{"compound": "Al2AsP", "space_group": "P3m1, trigonal", "method": "PET-OMat-S (machine-learned potential)", "heat of formation [eV/atom]": -0.54}
{"compound": "Ta2NbWRu4", "space_group": "P4mm, tetragonal", "method": "r2SCAN", "heat of formation [eV/atom]": -0.18}